We ran PBEsol on Fe4Pt4Pd2MnNi5 in P2/m and found that its mean atomic volume is 12.7 Å³ per atom.